Computed values

r2SCAN gives the (100) surface of Zr2Nb [P4/nmm] (8.3 Å film) an E_surf of 1.83 J/m².

PBEsol predicts that the tetragonal MgInAl (100) surface [P4/nmm] (7.7 Å film) has a work function Φ of 3.84 eV.

r2SCAN+rVV10 predicts that Pt-site Cu (Cu_Pt) in rhombohedral PtB [R-3m] (1 in 14) has a substitution energy of 1.03 eV.

r2SCAN gives a neutral Ti vacancy in TiTaNb3 [P-1] (30-atom cell) a mean radial displacement of the defect's first coordination shell (positive outward) of -0.010 Å and a max. displacement of host atoms of 0.161 Å.

r2SCAN+D3(BJ)+SOC gives hexagonal ScAuZn [P-62m] (remark: doubtful: it includes the strain energy of another functional's geometry) an enthalpy of formation of -0.71 eV atom⁻¹.

r2SCAN0 predicts that Nb substituting for Ti in V2Ti2O7 [C2/m] (1 in 6) (remark: doubtful: the k-mesh, or the interpolation on it, may be too coarse) has a calculated HOMO-LUMO gap of 0.797 eV.

r2SCAN gives the tetragonal Sc2As (101) surface [P4/nmm] (13.9 Å film) a density of states within about 0.2 eV of the Fermi energy of 1.035 states/eV per atom.

r2SCAN predicts that a neutral Se-on-Ge antisite defect (Se_Ge) in stannite Cu2MnGeSe4 (32-atom cell) has a density of states within about 0.4 eV of the Fermi energy of 0.132 states/eV per atom, a spin polarisation near the Fermi level of 6.95 %, a total spin magnetic moment of the cell of 19.99 Bohr magnetons and a largest on-site spin moment of 4.380 Bohr magnetons.

PBEsol gives Cl-site Se (Se_Cl) in monoclinic NaO2Cl [C2/c] (1 in 6) a total spin magnetic moment of the cell of 1 Bohr magnetons and a largest on-site spin moment of 0.164 Bohr magnetons.

PBEsol gives tetragonal RbAgCdSe2 [I-4m2] a volume per atom of 26.4 A^3/atom.

r2SCAN+SOC gives a neutral vacant Zn site (Va_Zn) (site 1 of 2) in orthorhombic Ca5Zn2Sb [Fmmm] (32-atom cell, from the pure elements) (remark: doubtful: it includes the strain energy of another functional's geometry) a defect formation energy of 0.84 eV.

Experiment gives undoped ZrSiO4 (body-centred tetragonal, I41/amd) a band gap of 6.5 eV (approximate). DD-RSH-CAM predicts that Si-site Cd (Cd_Si) in reidite (ZrSiO4) [I41/a] (1 in 8) has a calculated widest gap in the density of states around EF of 4.745 eV, a calculated HOMO-LUMO gap of 0.000 eV, a total spin magnetic moment of the cell of 2 Bohr magnetons and a largest on-site spin moment of 0.335 Bohr magnetons.

optB86b-vdW gives a neutral Mg interstitial in MgCd5Te6 [P2] (24-atom cell, from the pure elements) (remark: doubtful: it includes the strain energy of another functional's geometry) a defect formation energy of 1.32 eV.

HSE06 gives rhombohedral Li4CaSb2 [R-3m] a calculated widest gap in the density of states around EF of 1.212 eV and a calculated HOMO-LUMO gap of 1.212 eV.

r2SCAN gives the rhombohedral Zr3N2 (11-20) surface [R3m] (8.0 Å film) a nearest-neighbor distance averaged over all atoms of 2.139 Å, a slab thickness d between the centres of the outermost atoms of 6.584 Å and a minimum distance between any two atoms of 2.007 Å.

r2SCAN gives a (100)-oriented film of IrNi4 (about 8 Å thick ({310} on the underlying cubic axes)) a density of states within about 0.2 eV of the Fermi energy of 1.052 states/eV per atom, a spin polarisation near the Fermi level of -60.56 % and a largest on-site spin moment of 0.971 Bohr magnetons.